Calculated properties

## orthorhombic Nb6 Ta5 Zr1 (space group Immm, no. 71)
DFT (r2SCAN) results
plasma energy: 6.53 eV
RMS Fermi velocity: 4.55 ×10⁵ m/s
figure of merit ρ$_{0λ}$: 5.62 ×10⁻¹⁶ Ω m²
lowest free-carrier plasma energy: 5.66 eV
highest plasma frequency ω$_{p}$ in any direction: 7.33 eV
best-axis ρλ: 4.47 ×10⁻¹⁶ Ω m²

## orthorhombic Co2 In1 Sc1 (space group Pmma, no. 51)
DFT (r2SCAN) results
plasma energy: 2.70 eV
RMS Fermi velocity: 2.96 ×10⁵ m/s
figure of merit ρ$_{0λ}$: 21.1 ×10⁻¹⁶ Ω m²
lowest free-carrier plasma energy: 1.05 eV
highest plasma frequency ω$_{p}$ in any direction: 3.71 eV
best-axis ρλ: 12.4 ×10⁻¹⁶ Ω m²

## hexagonal C2 Sb1 Sc4 Si1 (space group P-6m2, no. 187)
DFT (r2SCAN) results
plasma energy: 4.78 eV
RMS Fermi velocity: 7.16 ×10⁵ m/s
figure of merit ρ$_{0λ}$: 18.1 ×10⁻¹⁶ Ω m²
lowest free-carrier plasma energy: 0.99 eV
highest plasma frequency ω$_{p}$ in any direction: 5.81 eV
best-axis ρλ: 12.4 ×10⁻¹⁶ Ω m²

## orthorhombic Hg2 Rb1 (space group Imma, no. 74)
DFT (r2SCAN) results
plasma energy: 3.56 eV
RMS Fermi velocity: 5.54 ×10⁵ m/s
figure of merit ρ$_{0λ}$: 22.6 ×10⁻¹⁶ Ω m²
lowest free-carrier plasma energy: 3.16 eV
highest plasma frequency ω$_{p}$ in any direction: 3.82 eV
best-axis ρλ: 19.8 ×10⁻¹⁶ Ω m²

## Ag (space group Fm-3m)
DFT (r2SCAN) results
plasma energy: 9.32 eV
RMS Fermi velocity: 14.9 ×10⁵ m/s
figure of merit ρ$_{0λ}$: 8.54 ×10⁻¹⁶ Ω m²
measured: plasma energy = 8.88 eV (Drude fit to reflectance)

## Ca2Au2In3Ga (space group Cm)
DFT (r2SCAN) results
plasma energy: 4.39 eV
RMS Fermi velocity: 7.80 ×10⁵ m/s
figure of merit ρ$_{0λ}$: 21.4 ×10⁻¹⁶ Ω m²
lowest free-carrier plasma energy: 3.71 eV
highest plasma frequency ω$_{p}$ in any direction: 5.13 eV
best-axis ρλ: 16.1 ×10⁻¹⁶ Ω m²

## monoclinic Ag1 Bi6 Ir1 (space group C2/m, no. 12)
r2SCAN+rVV10 results
plasma energy: 2.81 eV
RMS Fermi velocity: 4.62 ×10⁵ m/s
figure of merit ρ$_{0λ}$: 31.7 ×10⁻¹⁶ Ω m²
lowest free-carrier plasma energy: 2.53 eV
highest plasma frequency ω$_{p}$ in any direction: 3.00 eV
best-axis ρλ: 28.9 ×10⁻¹⁶ Ω m²

## Hf2ZrInB (space group P4/mmm)
DFT (r2SCAN) results
plasma energy: 3.58 eV
RMS Fermi velocity: 4.41 ×10⁵ m/s
figure of merit ρ$_{0λ}$: 17.2 ×10⁻¹⁶ Ω m²
lowest free-carrier plasma energy: 3.57 eV
highest plasma frequency ω$_{p}$ in any direction: 3.61 eV
best-axis ρλ: 17.0 ×10⁻¹⁶ Ω m²

## orthorhombic C4 Cr1 Sc3 (space group Immm, no. 71)
DFT (r2SCAN) results
plasma energy: 1.23 eV
RMS Fermi velocity: 3.07 ×10⁵ m/s
figure of merit ρ$_{0λ}$: 122 ×10⁻¹⁶ Ω m²
lowest free-carrier plasma energy: 1.09 eV
highest plasma frequency ω$_{p}$ in any direction: 1.45 eV
best-axis ρλ: 103 ×10⁻¹⁶ Ω m²

## orthorhombic Ti1 W1 (space group Pbcm, no. 57)
DFT (r2SCAN) results
plasma energy: 3.75 eV
RMS Fermi velocity: 2.61 ×10⁵ m/s
figure of merit ρ$_{0λ}$: 10.3 ×10⁻¹⁶ Ω m²
lowest free-carrier plasma energy: 3.16 eV
highest plasma frequency ω$_{p}$ in any direction: 4.29 eV
best-axis ρλ: 7.60 ×10⁻¹⁶ Ω m²

## monoclinic Au1 Te4 V1 (space group P2/m, no. 10)
r2SCAN+rVV10 results
plasma energy: 1.16 eV
RMS Fermi velocity: 2.67 ×10⁵ m/s
figure of merit ρ$_{0λ}$: 118 ×10⁻¹⁶ Ω m²
lowest free-carrier plasma energy: 0.53 eV
highest plasma frequency ω$_{p}$ in any direction: 1.46 eV
best-axis ρλ: 74.7 ×10⁻¹⁶ Ω m²

## La7AsS5 (space group Cmcm)
r2SCAN+rVV10 results
plasma energy: 2.43 eV
RMS Fermi velocity: 3.45 ×10⁵ m/s
figure of merit ρ$_{0λ}$: 30.8 ×10⁻¹⁶ Ω m²
lowest free-carrier plasma energy: 1.88 eV
highest plasma frequency ω$_{p}$ in any direction: 2.84 eV
best-axis ρλ: 25.1 ×10⁻¹⁶ Ω m²

## orthorhombic Ag2 Sb1 Se3 (space group Cmc2$_{1}$, no. 36)
r2SCAN+rVV10 results
plasma energy: 1.82 eV
RMS Fermi velocity: 2.36 ×10⁵ m/s
figure of merit ρ$_{0λ}$: 37.2 ×10⁻¹⁶ Ω m²
lowest free-carrier plasma energy: 1.39 eV
highest plasma frequency ω$_{p}$ in any direction: 2.41 eV
best-axis ρλ: 21.5 ×10⁻¹⁶ Ω m²

## Mg6RhAg2 (space group P-3m1)
DFT (r2SCAN) results
plasma energy: 6.37 eV
RMS Fermi velocity: 8.97 ×10⁵ m/s
figure of merit ρ$_{0λ}$: 11.1 ×10⁻¹⁶ Ω m²
lowest free-carrier plasma energy: 6.03 eV
highest plasma frequency ω$_{p}$ in any direction: 6.53 eV
best-axis ρλ: 10.7 ×10⁻¹⁶ Ω m²

## Y5Cu2Ag (space group I4/mcm)
DFT (r2SCAN) results
plasma energy: 2.08 eV
RMS Fermi velocity: 2.15 ×10⁵ m/s
figure of merit ρ$_{0λ}$: 26.7 ×10⁻¹⁶ Ω m²
lowest free-carrier plasma energy: 2.00 eV
highest plasma frequency ω$_{p}$ in any direction: 2.12 eV
best-axis ρλ: 25.7 ×10⁻¹⁶ Ω m²

## tetragonal Bi1 In4 Pd15 (space group P4/mmm, no. 123)
DFT (r2SCAN) results
plasma energy: 3.40 eV
RMS Fermi velocity: 3.30 ×10⁵ m/s
figure of merit ρ$_{0λ}$: 17.3 ×10⁻¹⁶ Ω m²
lowest free-carrier plasma energy: 2.79 eV
highest plasma frequency ω$_{p}$ in any direction: 3.67 eV
best-axis ρλ: 15.0 ×10⁻¹⁶ Ω m²

## hexagonal Au4 In6 K1 (space group P-6m2, no. 187)
DFT (r2SCAN) results
plasma energy: 5.08 eV
RMS Fermi velocity: 9.09 ×10⁵ m/s
figure of merit ρ$_{0λ}$: 18.0 ×10⁻¹⁶ Ω m²
lowest free-carrier plasma energy: 4.52 eV
highest plasma frequency ω$_{p}$ in any direction: 6.05 eV
best-axis ρλ: 13.3 ×10⁻¹⁶ Ω m²

## triclinic ordered MgIn$_{1.75}$Ga$_{0.25}$ (space group P-1, no. 2)
DFT (r2SCAN) results
plasma energy: 6.76 eV
RMS Fermi velocity: 10.3 ×10⁵ m/s
figure of merit ρ$_{0λ}$: 11.7 ×10⁻¹⁶ Ω m²
lowest free-carrier plasma energy: 6.50 eV
highest plasma frequency ω$_{p}$ in any direction: 6.91 eV
best-axis ρλ: 11.0 ×10⁻¹⁶ Ω m²

## tetragonal Al1 B2 Fe5 Ta2 (space group P4/mbm, no. 127)
DFT (r2SCAN) results
plasma energy: 1.79 eV
RMS Fermi velocity: 1.98 ×10⁵ m/s
figure of merit ρ$_{0λ}$: 33.2 ×10⁻¹⁶ Ω m²
lowest free-carrier plasma energy: 1.32 eV
highest plasma frequency ω$_{p}$ in any direction: 2.46 eV
best-axis ρλ: 18.0 ×10⁻¹⁶ Ω m²

## orthorhombic Mg2 Pd1 Zr1 (space group Cmcm, no. 63)
DFT (r2SCAN) results
plasma energy: 3.11 eV
RMS Fermi velocity: 3.54 ×10⁵ m/s
figure of merit ρ$_{0λ}$: 19.2 ×10⁻¹⁶ Ω m²
lowest free-carrier plasma energy: 2.67 eV
highest plasma frequency ω$_{p}$ in any direction: 3.44 eV
best-axis ρλ: 15.6 ×10⁻¹⁶ Ω m²

## Hf$_{2}$TlC MAX phase
DFT (r2SCAN) results
plasma energy: 4.19 eV
RMS Fermi velocity: 7.31 ×10⁵ m/s
figure of merit ρ$_{0λ}$: 21.1 ×10⁻¹⁶ Ω m²
lowest free-carrier plasma energy: 1.85 eV
highest plasma frequency ω$_{p}$ in any direction: 4.96 eV
best-axis ρλ: 15.4 ×10⁻¹⁶ Ω m²

## rhombohedral Ca3 Se8 Y5 (space group R-3m, no. 166)
DFT (r2SCAN) results
plasma energy: 4.13 eV
RMS Fermi velocity: 6.50 ×10⁵ m/s
figure of merit ρ$_{0λ}$: 19.9 ×10⁻¹⁶ Ω m²
lowest free-carrier plasma energy: 3.83 eV
highest plasma frequency ω$_{p}$ in any direction: 4.28 eV
best-axis ρλ: 18.7 ×10⁻¹⁶ Ω m²

## Pt2AuZn3 (space group P4/mmm)
DFT (r2SCAN) results
plasma energy: 7.09 eV
RMS Fermi velocity: 10.7 ×10⁵ m/s
figure of merit ρ$_{0λ}$: 11.5 ×10⁻¹⁶ Ω m²
lowest free-carrier plasma energy: 6.47 eV
highest plasma frequency ω$_{p}$ in any direction: 8.19 eV
best-axis ρλ: 9.49 ×10⁻¹⁶ Ω m²

## hexagonal As1 C2 In1 Zr4 (space group P-6m2, no. 187)
DFT (r2SCAN) results
plasma energy: 3.97 eV
RMS Fermi velocity: 5.12 ×10⁵ m/s
figure of merit ρ$_{0λ}$: 16.6 ×10⁻¹⁶ Ω m²
lowest free-carrier plasma energy: 1.87 eV
highest plasma frequency ω$_{p}$ in any direction: 4.68 eV
best-axis ρλ: 12.0 ×10⁻¹⁶ Ω m²

## orthorhombic Al1 Pd2 Y2 (space group Immm, no. 71)
DFT (r2SCAN) results
plasma energy: 4.08 eV
RMS Fermi velocity: 4.82 ×10⁵ m/s
figure of merit ρ$_{0λ}$: 15.7 ×10⁻¹⁶ Ω m²
lowest free-carrier plasma energy: 2.63 eV
highest plasma frequency ω$_{p}$ in any direction: 5.24 eV
best-axis ρλ: 11.0 ×10⁻¹⁶ Ω m²

## Ca8Zn2Ga (space group Cm)
DFT (r2SCAN) results
plasma energy: 1.91 eV
RMS Fermi velocity: 2.71 ×10⁵ m/s
figure of merit ρ$_{0λ}$: 39.7 ×10⁻¹⁶ Ω m²
lowest free-carrier plasma energy: 1.65 eV
highest plasma frequency ω$_{p}$ in any direction: 2.09 eV
best-axis ρλ: 34.5 ×10⁻¹⁶ Ω m²

## orthorhombic Ir2 Ta3 V3 (space group Pmm2, no. 25)
DFT (r2SCAN) results
plasma energy: 3.67 eV
RMS Fermi velocity: 4.18 ×10⁵ m/s
figure of merit ρ$_{0λ}$: 15.9 ×10⁻¹⁶ Ω m²
lowest free-carrier plasma energy: 3.63 eV
highest plasma frequency ω$_{p}$ in any direction: 3.72 eV
best-axis ρλ: 15.6 ×10⁻¹⁶ Ω m²

## monoclinic Ca3 Cu4 Sn7 (space group C2/m, no. 12)
DFT (r2SCAN) results
plasma energy: 3.98 eV
RMS Fermi velocity: 6.74 ×10⁵ m/s
figure of merit ρ$_{0λ}$: 22.2 ×10⁻¹⁶ Ω m²
lowest free-carrier plasma energy: 3.29 eV
highest plasma frequency ω$_{p}$ in any direction: 4.79 eV
best-axis ρλ: 15.8 ×10⁻¹⁶ Ω m²

## Y2ScZn3 (space group P4/mmm)
DFT (r2SCAN) results
plasma energy: 4.01 eV
RMS Fermi velocity: 3.87 ×10⁵ m/s
figure of merit ρ$_{0λ}$: 12.8 ×10⁻¹⁶ Ω m²
lowest free-carrier plasma energy: 3.48 eV
highest plasma frequency ω$_{p}$ in any direction: 4.25 eV
best-axis ρλ: 11.6 ×10⁻¹⁶ Ω m²

## Ti4CrRu3 (space group P4/mmm)
DFT (r2SCAN) results
plasma energy: 3.89 eV
RMS Fermi velocity: 3.95 ×10⁵ m/s
figure of merit ρ$_{0λ}$: 15.4 ×10⁻¹⁶ Ω m²
lowest free-carrier plasma energy: 2.76 eV
highest plasma frequency ω$_{p}$ in any direction: 4.35 eV
best-axis ρλ: 12.2 ×10⁻¹⁶ Ω m²

## orthorhombic Ho5 In4 Pd2 (space group Pbam, no. 55)
DFT (r2SCAN) results
plasma energy: 2.87 eV
RMS Fermi velocity: 3.52 ×10⁵ m/s
figure of merit ρ$_{0λ}$: 23.7 ×10⁻¹⁶ Ω m²
lowest free-carrier plasma energy: 1.83 eV
highest plasma frequency ω$_{p}$ in any direction: 3.99 eV
best-axis ρλ: 14.5 ×10⁻¹⁶ Ω m²

## orthorhombic As2 Ba3 Pd2 (space group Immm, no. 71)
r2SCAN+rVV10 results
plasma energy: 1.89 eV
RMS Fermi velocity: 3.43 ×10⁵ m/s
figure of merit ρ$_{0λ}$: 51.8 ×10⁻¹⁶ Ω m²
lowest free-carrier plasma energy: 0.71 eV
highest plasma frequency ω$_{p}$ in any direction: 3.09 eV
best-axis ρλ: 20.0 ×10⁻¹⁶ Ω m²